Cr2Ir3Zn in P4/mmm; MACE-MPA-0 (machine-learned potential); wavenumber of the lowest-lying optical phonon at the Brillouin zone centre (negative if imaginary) 69.67 cm-1
C28H26N4S4 in P-1; r2SCAN+D3(BJ); wavenumber of the lowest-lying optical phonon at the Brillouin zone centre (negative if imaginary) 32.74 cm-1
Sc3Ag3MnSe8 in R-3m; PET-OMat-S (machine-learned potential); wavenumber of the lowest-lying optical phonon at the Brillouin zone centre (negative if imaginary) -26.61 cm-1
La4Ge2SSe in Cmmm; DFT (PBEsol); wavenumber of the lowest-lying optical phonon at the Brillouin zone centre (negative if imaginary) 76.88 cm-1
Fe2Co5Ni3 in P3m1; PET-OMat-S (machine-learned potential); wavenumber of the lowest-lying optical phonon at the Brillouin zone centre (negative if imaginary) 37.12 cm-1
HfPd2In in P4/mmm, uniaxial strain ε = +0.75% along [100]; PET-OMat-S (machine-learned potential); wavenumber of the lowest-lying optical phonon at the Brillouin zone centre (negative if imaginary) 78.99 cm-1
Bi2SiN2O2 in P-3m1; DFT (PBEsol); wavenumber of the lowest-lying optical phonon at the Brillouin zone centre (negative if imaginary) 62.99 cm-1; optical absorption threshold at 10 per micron 2.043 eV; reflectance R at λ = 589 nm 29.76 %; refractive index at 589 nm 3.303; optical extinction coefficient at a wavelength of 589 nm 0.542; refractive index at 193 nm 1.801
Zr4GaCdC2 in P-6m2; SevenNet-l3i5 (machine-learned potential); wavenumber of the lowest-lying optical phonon at the Brillouin zone centre (negative if imaginary) 54.04 cm-1